Calculated properties

At the r2SCAN+rVV10 level, orthorhombic ReTaSi (Pnma, No. 62) shows a magnetic moment of 0.00 μ_B/atom.
According to r2SCAN+rVV10, triclinic Ag16Cd7Ge8WTe8Se24 (P1, No. 1) has a magnetic moment of 0.00 μ_B/atom.
According to DFT-r2SCAN, monoclinic V3Si2O8 (P2_1/c, No. 14) (remark: the magnetic order is undecided) has a magnetic moment of 0.54 μ_B/atom.
At the DFT-r2SCAN level, La4Sc4CO10 (C2/m) shows a magnetic moment of 0.00 μ_B/atom.
According to r2SCAN+rVV10, Hg4ZnSe5 (R3m) has a magnetic moment of 0.00 μ_B/atom.
At the DFT-HSE06 level, monoclinic In2Hg3Se6 (C2, No. 5) shows a magnetic moment of 0.00 μ_B/atom.
According to r2SCAN+rVV10, tetragonal TiZr4SiSb2 (I4/mcm, No. 140) has a magnetic moment of 0.00 μ_B/atom.
According to DFT-r2SCAN, cubic Zr63Sr (Im-3m, No. 229) (remark: the magnetic order is undecided) has a magnetic moment of 0.03 μ_B/atom.